Simulation summary

## cubic Y₂O₃ [Ia3̄, No. 206], Al_Y–Hf_Y pair, charge state 0, C1 symmetry
DFT-r2SCAN results
average Al–O bond length over 3 bonds to the defect Al: 1.826 Å
total spin moment m_spin: 1 μ_B

## hafnon (HfSiO₄), Al_Si–Al_Si pair, charge state 0, C1 symmetry
DFT-r2SCAN results
average Al–O bond length over 3 bonds to the defect Al: 1.704 Å
oxygen–oxygen bond distance in the defect centre: 1.486 Å
total spin moment m_spin: 0 μ_B